YRhF6 (R-3) by WC → ΔEf -2.76 eV atom⁻¹
Fr2CuAgTiSe4 (C222) by PBEsol → me* 0.86 mₑ
Fe3GaSi2 (P6/mmm), +0.8% biaxial strain in the (0001) plane by HSE06 → net magnetization 0.00 μB/atom
SnGe5Si2 (Pmm2) by r²SCAN → cell parameter a 4.049 angstrom, unit-cell parameter b 8.090 angstrom, unit-cell parameter c 5.727 angstrom, density 4.763 g/cm3, average nearest-neighbor distance ⟨dNN⟩ 2.426 angstrom